Calculated properties

Formula & Case & Functional & Remark & Result \\
\hline
Mo(CO)₆* → Mo(CO)₅* + CO* on Mo(110) with 9.1 CO/nm² preadsorbed & 1.75 nm² cell & harmonic transition-state theory on optB88-vdW//rev-vdW-DF2 & the same calculation in rev-vdW-DF2 missed its lab check on clean surfaces' barriers; may be too fast, as any rise to the separated fragments isn't counted & log10 of the forward rate constant in s⁻¹ at 200 °C 6.8; log10 of the forward rate constant in s⁻¹ at 300 °C 7.9; log10 of the forward rate constant in s⁻¹ at 400 °C 8.7; log10(reaction probability per collision from the gas) at 300 °C, site blocking by the layer ignored 0.0 \\
*TiI₄ + *AlCl₂ → *AlCl₂I + *TiI₃ on Al-terminated Al₃Ti(110) & - & harmonic transition-state theory on optB88-vdW//rev-vdW-DF2 & the same calculation in rev-vdW-DF2 missed its lab check on barriers & log10 of the site-normalized forward rate constant in s⁻¹ at unit coverages, 200 °C 9.8; log10 of the site-normalized forward rate constant in s⁻¹ at unit coverages, 300 °C 10.2; log10 of the site-normalized forward rate constant in s⁻¹ at unit coverages, 400 °C 10.5; lg(k_rev/s⁻¹) at 300 °C, site-normalised, unit coverages 8.9 \\
dissociation of adsorbed H₂O into adsorbed OH and H on the Co/Si-terminated CoSi(100) surface & - & harmonic transition-state theory on optB88-vdW//rev-vdW-DF2 & the same calculation in rev-vdW-DF2 missed its lab check on barriers & log10 of the forward rate constant in s⁻¹ at 200 °C 4.6; log10 of the forward rate constant in s⁻¹ at 300 °C 5.9; log10 of the forward rate constant in s⁻¹ at 400 °C 6.9; lg(k_rev/s⁻¹) at 300 °C, site-normalised, unit coverages 2.0; log10 of the reaction probability per gas-surface collision at 300 °C -4.2 \\
HCHO(a) → CH₂(a) + O(a) on the Ni(111) facet & - & harmonic transition-state theory on r2SCAN+rVV10//rev-vdW-DF2 & the same calculation in rev-vdW-DF2 missed its lab check on barriers & log10 of the forward rate constant in s⁻¹ at 200 °C 5.3; log10 of the forward rate constant in s⁻¹ at 300 °C 6.6; log10 of the forward rate constant in s⁻¹ at 400 °C 7.6; lg(k_rev/s⁻¹) at 300 °C, site-normalised, unit coverages 1.2; log10 of the reaction probability per gas-surface collision at 300 °C -0.1 \\
dissociation of adsorbed CH₃Cl into adsorbed CH₃ and Cl on the Co/Si-terminated CoSi₂(110) surface & - & harmonic transition-state theory on optB88-vdW//rev-vdW-DF2 & the same calculation in rev-vdW-DF2 missed its lab check on barriers & log10 of the forward rate constant in s⁻¹ at 200 °C 2.4; log10 of the forward rate constant in s⁻¹ at 300 °C 4.3; log10 of the forward rate constant in s⁻¹ at 400 °C 5.6; lg(k_rev/s⁻¹) at 300 °C, site-normalised, unit coverages -6.0; log10 of the reaction probability per gas-surface collision at 300 °C -6.1 \\
the reaction Ru(C2H5)Cp(CO)2* → Ru(CH3CH)Cp(CO)2* + H* on Ru(0001) precovered with 3.8 NH per nm² & 1.59 nm² cell & harmonic transition-state theory on RPBE//rev-vdW-DF2 & may be too fast, as any rise to the separated fragments isn't counted; the reactant is unbound in this method, so this means little & log10 of the forward rate constant in s⁻¹ at 200 °C 7.7; log10 of the forward rate constant in s⁻¹ at 300 °C 8.7; log10 of the forward rate constant in s⁻¹ at 400 °C 9.5 \\
the reaction TaCl5* + AlCl3* → AlCl4* + TaCl4* on Al-terminated Al3Ta(110) & - & harmonic transition-state theory on optB88-vdW//rev-vdW-DF2 & the same calculation in rev-vdW-DF2 missed its lab check on barriers; close to its periodic image, so may depend on the cell's size; the barrier may be too low, as DFT didn't follow the whole path & log10 of the site-normalized forward rate constant in s⁻¹ at unit coverages, 200 °C 5.2; log10 of the site-normalized forward rate constant in s⁻¹ at unit coverages, 300 °C 6.4; log10 of the site-normalized forward rate constant in s⁻¹ at unit coverages, 400 °C 7.3 \\
surface step cyclo[CH(SiI₃)CHCHCHCH]* → (Cp)* + SiI₃* on the Si-terminated C54-TiSi₂(111) surface & - & harmonic transition-state theory on optB88-vdW//rev-vdW-DF2 & the same calculation in rev-vdW-DF2 missed its lab check on barriers; a lower path, on which other bonds change too, may exist & log10 of the forward rate constant in s⁻¹ at 200 °C 5.5; log10 of the forward rate constant in s⁻¹ at 300 °C 7.1; log10 of the forward rate constant in s⁻¹ at 400 °C 8.3; log10 of the reaction probability per gas-surface collision at 300 °C -3.2 \\